Computed values

With RPBE, we obtain for the Ni adatom on Al/Ni-terminated D513 Ni2Al3(11-20) (ideal cut) (remark: the same calculation in r2SCAN missed its lab check on pure metals' adatoms; uses lower magnetic states in which it wasn't relaxed; this ideal face wouldn't be stable in equilibrium) a barrier height for migration along the [001] direction of 2.11 eV, an activation energy for diffusion along [001] (formation + migration), stoichiometric crystal at 300 °C of 2.37 eV, a transition-state energy above the lowest-lying metastable state on the migration path along [001] of 0.14 eV, a migration energy E_m for motion across [001] of 2.22 eV and a Q_⊥ (E_f + E_m) for diffusion perpendicular to [001], stoichiometric crystal at 300 °C of 2.48 eV.

With RPBE, we obtain for a V_Re center in AlRe2 (space group I4/mmm) (remark: the same calculation in r2SCAN missed its lab check on diffusion in compounds; the path's top is no true saddle, so the barrier is a little low) an activation energy for migration within the ab plane of 1.92 eV, a basal-plane diffusion activation energy Q, E_f + E_m, stoichiometric composition at 300 °C of 4.34 eV, an activation energy for migration along [001] of 3.51 eV and an activation energy for diffusion along c (formation + migration), stoichiometric crystal at 300 °C of 5.93 eV.